Calculated properties

β-Si3N4, scandium-on-silicon substitution (Sc_Si), in the q = -1 charge state / r2SCAN / nearest-neighbor Sc–N distance (3 N atoms): 1.99 Å / Sc–N bond-stretching stiffness for each of the 3 N atoms closest to Sc: 14.1 eV/Å² / separation between scandium and its 4th closest neighboring nitrogen atom: 2.01 Å / k_stretch(Sc–N) for the 4th nearest N: 12.7 eV/Å²